formula & symmetry & case & functional & net p spin on the atom (in its PAW sphere) [electrons] \\
\hline
monoclinic HfO2 & P21/c & Al on Hf's site next to interstitial Cu, charge +3, spin 1/2, about C1 symmetry, nucleus: O with 1 Al at 2.03 Å, 3 Hf at 2.22 to 2.70 Å and 1 Cu at 2.36 Å, 2.47 Å from the atom with the most spin & HSE06 hybrid DFT & 0.086 \\
boron nitride & F-43m, No. 216 & substitutional Zn on the B site, charge 0, spin 1/2, about C3v symmetry, nucleus: N with 4 B at 1.56 to 1.57 Å, 2.38 Å from the atom with the most spin, mean of 3 alike & HSE06 hybrid DFT & 0.043 \\
θ-Al2O3 & C2/m & Hf on Al's site next to interstitial H, charge -1, spin 1/2, on the Al site with 6 O at a mean 1.93 Å, about Cs symmetry, nucleus: O with 3 Al at 1.86 to 1.94 Å and 1 Hf at 2.10 Å, 2.1 Å from the atom with the most spin & HSE06 hybrid DFT & 0.039 \\